DFT results

Calculations on AgIn3P2Se2 [P-4m2] with r²SCAN+rVV10 yield a mean electron effective mass of 0.07 m_e.